The neutral O vacancy (VO) (site 3 of 3) in monoclinic BaTiO3 (barium titanium oxide) (C2/m, No. 12) (30 atoms/cell) was studied in r²SCAN, where its net spin magnetic moment per cell equals 2 Bohr magnetons and its largest local spin magnetic moment μ_spin equals 0.398 Bohr magnetons.
Within mTASK, Mg at the Li position (MgLi) in monoclinic LiO (lithium peroxide) (C2/m, No. 12) (6.25% Mg-doped) is found to have a net spin magnetic moment per cell of 1 Bohr magnetons and a largest local spin magnetic moment μ_spin of 0.477 Bohr magnetons.
Ni at the Zn position (NiZn) (site 2 of 2) in orthorhombic MgZn4O5 (Immm, No. 71) (1 of 20 replaced) was studied in PBEsol, where its net spin magnetic moment per cell equals 2 Bohr magnetons and its largest local spin magnetic moment μ_spin equals 1.542 Bohr magnetons.
A neutral Ni vacancy (next to 8 Ni and 4 Pd) in WPdNi6 (P4/mmm) (32-atom cell) was studied in PBEsol (remark: doubtful), where its net spin magnetic moment per cell equals 1.256 Bohr magnetons.
Sn at the P position (SnP) in tetragonal AgZnPO4 (silver zinc phosphate) (I-4, No. 82) (1 of 5 replaced) was studied in TASK, where its net spin magnetic moment per cell equals 0.999 Bohr magnetons and its largest local spin magnetic moment μ_spin equals 0.136 Bohr magnetons.
Within LDA, the neutral As vacancy (VAs) (site 4 of 5) in monoclinic In2Al5P2As5 (Cm, No. 8) (42 atoms/cell) (remark: doubtful) is found to have a net spin magnetic moment per cell of 0.494 Bohr magnetons and a largest local spin magnetic moment μ_spin of 0.031 Bohr magnetons.
Mg at the Ta position (MgTa) in trirutile nickel tantalate (1 of 8 replaced) was studied in r2SCAN+rVV10 (remark: doubtful: the run may have ended in a false, metastable or unconverged electronic or spin state), where its net spin magnetic moment per cell equals 7 Bohr magnetons and its largest local spin magnetic moment μ_spin equals 1.997 Bohr magnetons.
P substituting for S in InGaSSe (C2/m) (1 in 6) was studied in rVV10 (remark: doubtful), where its net spin magnetic moment per cell equals 0.333 Bohr magnetons and its largest local spin magnetic moment μ_spin equals 0.107 Bohr magnetons.
Li at the Ga position (LiGa) (3-fold site) in tetragonal FeGa3 (iron trigallide) (P4_2/mnm, No. 136) (1 of 24 replaced) was studied in r2SCAN+rVV10 (remark: doubtful), where its net spin magnetic moment per cell equals 2 Bohr magnetons and its largest local spin magnetic moment μ_spin equals 1.589 Bohr magnetons.
Within PBEsol, neutral Al on the Fe site (AlFe) in cubic TaRuFeAl (F-43m, No. 216) (32 atoms/cell) (remark: doubtful) is found to have a net spin magnetic moment per cell of 0.107 Bohr magnetons and a largest local spin magnetic moment μ_spin of 0.024 Bohr magnetons.
Sb substituting for Si in LiGaSi2O6 (C2/c) (1 in 8) was studied in AM05, where its net spin magnetic moment per cell equals 1 Bohr magnetons and its largest local spin magnetic moment μ_spin equals 0.224 Bohr magnetons.
Co at the Fe position (CoFe) in eldfellite (NaFeS2O8) (1 of 4 replaced) was studied in r²SCAN (remark: not the ground state), where its net spin magnetic moment per cell equals 19 Bohr magnetons and its largest local spin magnetic moment μ_spin equals 4.088 Bohr magnetons.